Simulation summary

Compound, Space group, Case, Method, Remark, Energy relative to the P-3m1 order with 0% unlike pairs [meV/atom]
AlVHfC, "P-6m2, No. 187", P3m1 atomic arrangement with 0% mixed pairs, vdW-DF-cx, doubtful: it includes the strain energy of another functional's geometry, 5.999